Computed values

compound & symmetry & method & result \\
\hline
PbAsF₉ & #15 & optB86b-vdW & theoretical density 4.84 g/cm^3; energy relative to the most stable decomposition products 23 meV/atom \\
cadmium silicon diphosphide (110) & #122 & r2SCAN+rVV10 & IE (semilocal DFT) 5.58 eV; semilocal EA 4.05 eV \\
In2O3: In2O3 with 1 N, 2 O and 1 H added, structure 66b48b & - & PBEsol & ΔE vs. initial structure -0.16 eV \\
Nb₈TiLa & #129 & PBE & magnetization M 0.00 μB/atom \\